DFT results

compound, symmetry, case, method, remark, result
N2H4* → NH2NH* + H* on Ir(111) precovered with 7.8 F/nm², -, 1.03 nm² cell, harmonic transition-state theory on rev-vdW-DF2, "this method missed its lab check on clean surfaces' barriers; the barrier may be too high, as the path starts above the reactants' lowest state", log10 k_fwd (s⁻¹) at 200 °C -3.7; log10 k_fwd (s⁻¹) at 300 °C -0.7; log10 k_fwd (s⁻¹) at 400 °C 1.4
MnCl2 (bulk), R-3m, etch reaction MnCl2(s) + 2 Hacnac(g) → Mn(acnac)2(g) + 2 HCl(g) (acnac = 4-iminopent-2-en-2-olate), r²SCAN+rVV10, a structure isn't fully relaxed; another spin state is close in energy, "overall reaction energy, normalized per atom removed 2.50 eV"
Si dangling bond back-bonded to two C and one O near the SiO2/3C-SiC(001) interface, -, "0.8 Å into the 3C-SiC from interface 1, total charge 0, reaction: Si• + H2 → Si-H + H", r²SCAN, one path at one site in one model; the reactants have a lower arrangement; the same calculation in HSE06 missed its lab check, energy of the reaction-path starting point relative to the neutral dangling bond and H2 at infinite separation 0.79 eV
beta-silicon nitride, -, "C–Al complex (CSi–AlSi), net spin 1 μB at charge 0 and 0 μB at charge -1, in a metastable form at charge 0", r²SCAN, "from an extrapolated curve; such barriers missed their lab check, and real ones can be far lower", "classical hole-capture energy barrier from the crossing of the configuration-coordinate curves, initial charge -1 0.03 eV; Marcus barrier for hole capture in charge state -1 0.04 eV"
amorphous In-Zn mixed oxide with a molar In-to-Zn ratio of 2:1, -, "Zn atom (bonded to 4 O; to 5 O without the defect; 3.58 Å from the defect) at interstitial H (charge -1; as H on metal; nearest metals In at 2.0 Å, In at 2.1 Å, In at 2.8 Å, In at 3.0 Å and Zn at 3.0 Å)", HSE06 on r²SCAN geometries, such values missed their lab check; a learned potential made the glass; usually not the lowest form at this charge; includes a lasting rearrangement of the glass, QCC C_Q for Zn-67 -24.9 MHz
"anatase TiO2:Ta (I41/amd) with Ta_Ti on 1.56% of Ti sites, 4.6×10²⁰ cm⁻³", -, "periodic array of neutral dopants, at the undoped r2SCAN lattice, no spin-orbit coupling", r²SCAN, not checked against measurements, number of free electrons donated by each dopant atom 1
pristine (0001) facet of α-phase Al2O3, -, "surface Al atom (bonded to 3 O, and to Co of the adsorbate; 0.4 Å above the adsorbate-free surface's top heavy atom) beside the adsorbed product of the step CCTBA → CO* + C11H10Co2O5* (CCTBA dissociates at its Co-C bond), coverage 0.73 per nm²", r²SCAN+rVV10, the product may have lower forms, Al-O bond length (min) 1.72 Å; longest Al–O bond length 1.73 Å; d(Al–Co_ads) 2.65 Å
polar orthorhombic (Pca21) ZrO2 with Nd on 6.25% of the cation sites and compensating vacancies on 1.56% of the O sites, -, "(111) film at -2% biaxial strain, one quasi-random Zr30Nd2O63 cell", r²SCAN+rVV10, -, mean net Bader charge of Nd 2.21 e; mean net Bader charge of Zr 2.68 e; mean net Bader charge of O -1.35 e
"hydroxylated m-HfO2(-111) termination (per nm²: 2.3 terminal OH, 2.3 μ-OH, 2.3 H2O)", -, "C atom (bonded to H, N and C; one of 2 alike) of intact adsorbed pyridine, coverage 0.76 per nm²", HSE06 ΔSCF on r²SCAN+rVV10 geometries, not checked against measurements, "C 1s CLS vs. C bound to H, N and another C in gas-phase C5H5N -0.23 eV"
cubic yttrium(III) oxide, -, "Ge substitutional on Y (GeY), on the Y site with 6 O neighbours at a mean 2.28 Å, net spin 0 μB at charge -1 and 1 μB at charge -2, in a metastable form at charge -1", r²SCAN, "one vibration describes it poorly; the host also self-traps holes; from an extrapolated curve; such barriers missed their lab check, and real ones can be far lower", Marcus barrier for hole capture in charge state -2 1.20 eV
zinc-blende SiGe, F-43m, "Ta substitutional on Si (TaSi), an ordered alloy, charge 0, spin 1/2, about D2d symmetry, nucleus: Ge with 4 Si at 2.39 to 2.40 Å, 6.07 Å from the atom with the most spin, mean of 8 alike", HSE, -, spin density integrated over the atom's Voronoi cell 0.002 electrons
Si3H8* → SiH3SiH2* + SiH3* on silicon-terminated tetragonal MoSi2(112) with 5.6 preadsorbed I/nm², -, 1.24 nm² cell, r²SCAN+rVV10//rev-vdW-DF2, "the same calculation in rev-vdW-DF2 missed its lab check on clean surfaces' barriers; the surface itself rearranges; the layer rearranges into a higher form than its reference, and a lower one may exist; the barrier may be far too high, as the path may not begin at the reactant's lowest pose; the search may have missed a lower arrangement of the layer; only an estimate, as no saddle converged", activation barrier for the back reaction starting from separately adsorbed products 2.84 eV